Calculated properties

Formula & Symmetry & Case & Theory & Remark & Formation enthalpy [eV] \\
\hline
InAl4P4As & R3m & neutral Vac_{In}, pure-element reservoirs, 40-atom supercell & r2SCAN+D3(BJ)-ATM & doubtful & 4.24 \\
Co2Ga2Sn & P-3m1 & neutral Vac_{Ga}, pure-element reservoirs, 30-atom supercell & r2SCAN meta-GGA & doubtful: it includes the strain energy of another functional's geometry & 2.13 \\
Ag6InGa8 & R-3 & neutral Ag vacancy, 30-atom cell, from the pure elements & BEEF-vdW & doubtful: it includes the strain energy of another functional's geometry & 0.07 \\
TiNb2Ru4Al & R-3m & neutral Ti vacancy, 32-atom cell, from the pure elements & GGA-PBEsol & - & 2.70 \\